## α-AlF3(01-12) with one extra AlF3 formula unit, reaction Al(PMe3)* + PMe3(g) → Al(PMe3)2* at the added Al atom (originally bonded to 5 F), simulation cell with a 1.92 nm² cross-section parallel to the surface
HSE06-D3(BJ)//r²SCAN+rVV10 results
remark: not checked against measurements; a state may be metastable
reaction energy of the ligand's uptake: -1.54 eV

## Σ3 (77-5)/(-1 -1 11) [1-10] asymmetric tilt grain boundary in gold, fcc phase
r²SCAN + Landauer transport results
remark: this method missed its lab check
specific resistance: 0.212 fΩ m²
1 − T̄ for electrons incident from the (77-5) grain (T̄ = mean transmission probability): 14.6 %
1 − T̄ for electrons incident from the (-1 -1 11) grain (T̄ = mean transmission probability): 16.4 %
Landauer conductance per unit cross-sectional area: 0.7297 ×10¹⁵ S/m²

## conversion of the ring species cyclo[CCCHCHCHCH]* to cyclo[CCCCHCHCH]* with release of H* onto Rh(211)
RPBE//rev-vdW-DF2 results
activation barrier relative to the adsorbed reactant: 1.04 eV

## diamond cubic Si in Fd-3m, Al on Si's site next to Au on Si's site, charge -1, spin 1/2, about Cs symmetry, nucleus: Si with 3 Si at 2.34 to 2.37 Å and 1 Al at 2.43 Å, 4.49 Å from the atom with the most spin, mean of 2 alike
HSE results
remark: the isotropic part lacks core polarization
²⁹Si principal hyperfine coupling constant (smallest in magnitude): -12.4 MHz
²⁹Si A-tensor principal component of second-largest magnitude: -12.5 MHz
largest-magnitude principal value of the ²⁹Si hyperfine tensor: -22.9 MHz